Simulation summary

Calculations on a surface Mo atom (bonded to 2 O and 10 Mo, and to C of the adsorbate; 1.1 Å below the adsorbate-free surface's top heavy atom) beside reacted AlMe2(OiPr) (split into C4H10AlO (on Mo and O) and CH3 (on Mo)) on Mo(110) slab with a p(2×1) array of O adatoms in threefold-coordinated hollows (½ monolayer) (0.89 nm⁻² coverage) with r²SCAN on r²SCAN+rVV10 geometries (remark: other products may be lower) yield a Bader charge on Mo in the ground state of 0.75 e and a Bader charge on core-ionised Mo, counting the hole's positive charge of 0.28 e.